Computed values

formula	symmetry	functional	g(EF) [per eV per atom]
Ag₆ScCa₅	Cmmm	r2SCAN meta-GGA	0.76
Cr₅MoV₆	Cmmm	r2SCAN meta-GGA	1.04
La2RuCu	Amm2	r2SCAN meta-GGA	0.67
Sn₃ZnAg₁₂	P4/mmm	r2SCAN meta-GGA	0.30
Ag₂AsSe₅	P1	r2SCAN+rVV10	0.45
NiGeAsO₆	P3̄1c	r2SCAN+U	0.30
alpha-divanadium carbide	-	r2SCAN meta-GGA	0.46
Ta3W2Fe	P4/mmm	r2SCAN meta-GGA	0.51